Q: What does transition-state theory on r2SCAN+rVV10 (no better than guessing on published processes) give for the initial uptake of bis(acetylacetonato)dioxomolybdenum after the inhibitor (dimethylamino)trimethylsilane (100 Pa; a layer with a one-molecule gap in each cell wherever it stays) on bare Mo(110) versus amorphous Si3N4 with 4.3 NH2 and 4.3 NH per nm² (precursor at 10 Pa) (remark: this method missed its lab check on sticking probabilities; first steps on ideal surfaces, not a film's selectivity; one patch of a glass that a learned potential made; the slab has a lower form; this approach missed its lab check on selectivity; uptake on Mo(110) may be too high; uptake on Si3N4 may be too low)?
A: The log10 of the uptake rate on Mo(110) over that on Si3N4 (150 °C) is 1.2, the log10 of the uptake rate on Mo(110) over that on Si3N4 (250 °C) is 2.2 and the log10 of the uptake rate on Mo(110) over that on Si3N4 (350 °C) is 3.0.